Computed values

At the r²SCAN+rVV10 level, tetragonal CsKMnF₂Cl₄ in I4̄m2 shows a maximum local spin moment of 2.667 Bohr magnetons.